Simulation summary

DFT-PBEsol gives CoTi3Cu4 (P4mm) (applied [110]–[001] shear of +3.6%) an optical reflectance for 589 nm light of 62.91 %, a refractive index at 589 nm of 2.676, an optical extinction coefficient at a wavelength of 589 nm of 3.918, a refractive index at 193 nm of 1.069 and an optical extinction coefficient at a wavelength of 193 nm of 1.995.
GW (G₀W₀@PBE) predicts that HfSn4S4Se6 (P3m1) ((0001) in-plane biaxial strain of +1%) has a strong-absorption onset (α = 10 μm⁻¹) of 2.359 eV, an optical reflectance for 589 nm light of 30.35 %, a refractive index at 589 nm of 3.439, an optical extinction coefficient at a wavelength of 589 nm of 0.213, a refractive index at 193 nm of 2.474 and an optical extinction coefficient at a wavelength of 193 nm of 2.360.
DFT-HSE06 predicts that BaCaPb4 (Pnma) ((010) in-plane biaxial strain of +4.5%) has a D(E) averaged from about 0.4 eV below to about 0.4 eV above E_F of 0.457 states/eV per atom, a ΔE vs. the undeformed cell of 20.92 meV/atom and a direction-averaged in-plane stress σ_ip (positive for tension) of 1.823 GPa.
DFT-HSE06 predicts that Rb2AuRhF6 (Fm-3m) has a calculated direct gap E_g,dir of 2.931 eV and a hole conductivity effective mass (directional harmonic mean) of 1.103 m_e.
revM06 gives NaScS2 (P63/mmc) a calculated E_g of 4.30 eV.
DFT-HSE06 predicts that LiHfRhGe (F-43m) has a calculated direct gap E_g,dir of 2.520 eV and a hole conductivity effective mass (directional harmonic mean) of 0.512 m_e.
DFT-PBEsol predicts that Sr4WSnO8 (P4/mmm) (uniaxial strain ε = +3% along [100]) has a D(E) averaged from about 0.4 eV below to about 0.4 eV above E_F of 0.228 states/eV per atom, a ΔE vs. the undeformed cell of 8.642 meV/atom and a stress along the uniaxial loading direction (positive for tension) of 6.099 GPa.
WC predicts that LaZrPd6 (P4/mmm) (uniaxial strain ε = -0.75% along [100]) has a D(E) averaged from about 0.2 eV below to about 0.2 eV above E_F of 0.179 states/eV per atom.
DFT-PBEsol gives Y2TiFe3Ge4 (C222) a net magnetization of 0.54 Bohr magnetons per atom.
DFT-r2SCAN predicts that SrO4 (C2/c) (+1.2% shear strain between [100] and [010]) has a D(E) averaged from about 0.2 eV below to about 0.2 eV above E_F of 1.023 states/eV per atom, a ΔE vs. the undeformed cell of 0.110 meV/atom and a tangential stress of 0.268 GPa.
LC-ωPBE gives C8H20AsLiO4 (C2/c) (at 3 GPa) a net magnetization of 0.06 Bohr magnetons per atom.
AM05+U gives RbFeO6I (P312) (at 20 GPa) a largest local magnetic moment (spin contribution) of 3.791 μB.
DFT-HSE06 predicts that Ba2InSbP (P21/m) (at 2 GPa) has a calculated E_g of 0.00 eV.
r2SCAN+D3(BJ) gives XeBr2 (I4/mmm) (remark: doubtful) an electron band mass of 0.70 m_e.
SCAN gives Ge2S3Te (P3m1) (on the lattice of Sn2S3Te) a D(E) averaged from about 0.2 eV below to about 0.2 eV above E_F of 0.306 states/eV per atom.
SevenNet-l3i5 (machine-learned potential) gives La2PtCuAl4 (Amm2) an E_form of -0.71 eV/atom.
DFT (LDA) gives Bi2Si2O7 (C2/m) ((001) in-plane biaxial strain of +1%) an electron band mass of 0.80 m_e.
HSE06+D3 predicts that C10H10Cl2HgN6O2 (P-1) (at 0.5 GPa) has a longest N–neighbour distance in the first coordination sphere of 1.330 Å and a volume change of -3.836 %.
DFT (LDA) gives Y3LuC3 (Cc) (remark: doubtful: it includes the strain energy of another functional's geometry) an E_form of -0.31 eV/atom.
DFT-r2SCAN gives NpSi3 (P4/mmm) ((001) in-plane biaxial strain of +0.8%) a D(E) averaged from about 0.4 eV below to about 0.4 eV above E_F of 0.672 states/eV per atom, a largest local magnetic moment (spin contribution) of 2.959 μB, a ΔE vs. the undeformed cell of 1.405 meV/atom and a direction-averaged in-plane stress σ_ip (positive for tension) of 1.865 GPa.
DFT-r2SCAN predicts that ScCd2Zn (Fm-3m) (fixed ScAu2Zn cell) has a single-crystal elastic constant C44 of 66.89 GPa and a polycrystalline Poisson's ratio ν (Hill average) of 0.353.
DFT-PBEsol gives PdCuAsO (P4/nmm) ((001) in-plane biaxial strain of +1.5%) a calculated E_g of 0.00 eV.
r2SCAN+rVV10 gives TiNi5Cu2 (I4/mmm) a V/N of 11.0 A^3/atom.
GW (G₀W₀@PBE) gives C26H28N4O2 (P21/c) a calculated direct gap E_g,dir of 3.413 eV.
DFT-r2SCAN gives TiRu6Si5 (Cmmm) (-1% uniaxial strain along [010]) a V/N of 12.6 A^3/atom.
DFT-HSE06 predicts that Be2HgSSe2 (Cmc21) has a density of 5.851 g/cm3, an average nearest-neighbor distance of 2.220 Å, a unit-cell parameter a of 11.25 Å, a lattice parameter b of 6.600 Å, a length of lattice vector c of 6.248 Å and an average distance from the Be site to its 4 nearest neighbors of 2.210 Å.
DFT-PBEsol gives Ga4AlP2As3 (Imm2) (+2.4% biaxial strain in the (010) plane) a strong-absorption onset (α = 10 μm⁻¹) of 1.952 eV, an optical reflectance for 589 nm light of 39.16 %, a refractive index at 589 nm of 4.246, an optical extinction coefficient at a wavelength of 589 nm of 0.628, a refractive index at 193 nm of 1.086 and an optical extinction coefficient at a wavelength of 193 nm of 2.582.
SOGGA predicts that Cd3STe2 (Imm2) ((001) in-plane biaxial strain of -1%) has an electron band mass of 0.07 m_e.
DFT-r2SCAN predicts that CdNbF6 (Fm-3m) has a G_H of 21.68 GPa, an E_VRH of 59.48 GPa, a single-crystal elastic constant C11 of 178.5 GPa, a single-crystal elastic constant C12 of 26.56 GPa, a single-crystal elastic constant C44 of 5.94 GPa and a polycrystalline Poisson's ratio ν (Hill average) of 0.372.
In the lab, unstrained ZnO (wurtzite, P63mc) shows a band gap of 3.37 eV. DFT-HSE06 gives ZnO ((10-10) in-plane biaxial strain of -2.4%) a calculated E_g of 2.48 eV.
DFT-r2SCAN gives Sn2InN (R3m) a calculated E_g of 0.00 eV.
CHGNet 0.3.0 (machine-learned potential) gives UIr2Ge2 (I4/mmm) ((001) in-plane biaxial strain of +3%) (remark: not the ground state) a V/N of 17.9 A^3/atom.